Calculated properties

Within PET-OMAD-S (machine-learned potential), orthorhombic PtPdSi (No. 62) is found to have a lowest optical phonon at the zone centre (negative if imaginary) of 58.49 cm⁻¹.
FeBiTe (P21/c) was studied in r²SCAN (remark: doubtful), where its mean electron effective mass equals 2.24 m_e.
Within LDA, Ge4Si7C (P3m1) (-0.75% biaxial strain in the (0001) plane) is found to have a volume of 18.6 Å³/atom.
trigonal ScBiH$_2$ClI$_3$ (No. 156) was studied in LDA (remark: doubtful: it includes the strain energy of another functional's geometry), where its formation energy equals -0.94 eV/atom.